Computed values

Task: estimate the r2SCAN+D3(BJ) result for monoclinic SSe$_3$W$_2$ (C2/m, no. 12) (under +1.5% shear between [010] and [100]).
Answer: mean nearest-neighbour distance 2.467 Å, smallest first-neighbour distance of tungsten 2.405 Å and distance from tungsten to the furthest atom in its first coordination sphere 2.535 Å

Task: estimate the HSE06@PBE result for monoclinic HgO$_3$Si (C2/m, no. 12).
Answer: theoretical band gap 2.26 eV